First-principles data

compound; space group; method; result
orthorhombic Ta2AlSn3; Fmm2; HSE06; "DOS near EF (about ±0.4 eV) 0.399 states/eV per atom; polycrystalline shear modulus in the Voigt-Reuss-Hill approximation 55.90 GPa; VRH Young's modulus 141.1 GPa; highest Gamma-point phonon wavenumber of the calculated cell 304.1 cm^-1; Poisson's ratio νH in the Hill approximation 0.262; speed of sound (longitudinal, polycrystalline) 4.298 km/s"
orthorhombic Sr3CaS2O2; Cmmm; r2SCAN; E_form -2.46 eV/atom
orthorhombic Cu2HgTe2; Pmmn; r2SCAN; lowest zone-center optical phonon frequency (negative if imaginary) 29.26 cm^-1
rhombohedral V4Mo; R-3m; AM05; volume 13.3 Å^3/atom